Computed values

CaSe2 (space group Pna21)
functional: r2SCAN meta-GGA
effective mass of electrons: 0.54 m0